DFT results

MACE-MPA-0 (machine-learned potential) gives Mg₄Sc₅Ni (P4/mmm, No. 123) (uniaxial strain ε = +1% along [001]) a volume of 22.2 Å³ per atom.